DFT results

## Ta2Si (I4/mcm, tetragonal), (101)-oriented surface, 5.9-Å-thick slab
DFT (PBEsol) results
remark: doubtful: it includes the strain energy of another functional's geometry
surface energy: 2.98 J/m2

## high-temperature LaBO3, (010)-oriented surface, 7.7-Å-thick slab
DFT-LDA results
remark: doubtful: it includes the strain energy of another functional's geometry
surface energy: 1.29 J/m2

## WVSi4 (C2/m, monoclinic), (100)-oriented surface, 15.7-Å-thick slab
optB86b-vdW results
remark: doubtful: it includes the strain energy of another functional's geometry
surface energy: 2.54 J/m2

## Rh (Fm-3m), (001) surface, 7.7 Å film
MEAM (force field) results
surface energy: 2.91 J/m2